Simulation summary

1. ordered In₀.₂₅Ga₀.₇₅Se, germanium incorporated on the indium sublattice in a sheet, site fraction 1/4: PBEsol+D3 work function 3.97 eV
2. NbP (space group I41md), (110) surface, 5.9 Å film: DFT-PBE work function 3.95 eV
3. monoclinic Ni₃Pt₂ (space group C2/m), (100) slab, slab thickness = 3.7 Å: DFT-PBEsol work function 5.14 eV
4. hexagonal Ta₃ZrHf₂N₆ (space group P6̄2m), (101̄0) slab, slab thickness = 9.2 Å: DFT-PBE work function 4.07 eV
5. hexagonal NiCo (space group P6̄m2), (112̄0) slab, slab thickness = 8.6 Å: DFT-PBEsol work function 4.59 eV
6. trigonal Al₂YN₃ (space group P3̄m1), (101̄0) slab, slab thickness = 5.4 Å: BLYP work function 4.07 eV
7. orthorhombic ordered TiGa₀.₅Al₀.₅ (space group Pmmm), (110) slab, slab thickness = 9.3 Å: DFT-r2SCAN work function 4.37 eV
8. rocksalt ScN, (001) slab, slab thickness = 8.9 Å: DFT (LDA) work function 3.83 eV
9. monoclinic NbHf₅C₆ (space group C2/m), (010) slab, slab thickness = 4.9 Å: DFT-r2SCAN work function 3.49 eV
10. TaSeS (space group R3m), sheet, 1 layer: PBE+D3(BJ) (remark: doubtful) work function 5.69 eV
11. TaSiC₂, film, in (112̄0) orientation,, ca. 10 Å thick, in the ordered crystal's own setting: DFT-PBEsol work function 4.08 eV
12. LaTe₃, neutral missing lanthanum atom in a sheet, periodic cell with 32 atoms: DFT-PBEsol work function 5.38 eV
13. TaRu3 (space group Pm-3m), (111) surface, 8.9 Å film: DFT-PBEsol work function 4.84 eV
14. NaTl-type ZnLi (space group Fd3̄m), (111) slab, slab thickness = 3.5 Å: DFT-PBE work function 3.68 eV
15. δ-SnAu, (112̄0) slab, slab thickness = 6.5 Å: DFT-PBE work function 4.22 eV
16. HfTaNbC3 (space group I4mm), (110) surface, 9.1 Å film: PW91 work function 3.52 eV
17. CoNiGeSi (space group Pmn21), (010) surface, 15.8 Å film: optB86b-vdW work function 4.81 eV
18. AgCoAl (space group I4mm), (110) surface, 10.2 Å film: DFT-r2SCAN work function 4.66 eV
19. tetragonal ordered Hf₀.₅Ti₀.₅N (space group P4/mmm), (110) slab, slab thickness = 6.6 Å: DFT-PBEsol work function 2.53 eV
20. hexagonal Pd₂Si, (101̄0) slab, slab thickness = 5.6 Å: DFT-PBEsol work function 4.79 eV [experiment: Pd2Si (P-62m): work function 5.1 eV]
21. In₂Au, film, in (111) orientation,, roughly 11 Å in thickness, outermost In sites occupied by Al: DFT-r2SCAN work function 4.36 eV
22. Ta3NbS8 (space group P-3m1), sheet, 2 layers: r2SCAN+SOC work function 5.27 eV
23. Sr2CuO3 (space group Immm), (100) surface, 7.1 Å film: DFT-PBE work function 2.58 eV
24. PtFe₃, film, in (111) orientation,, ~11 Å thick: DFT-PBE work function 4.95 eV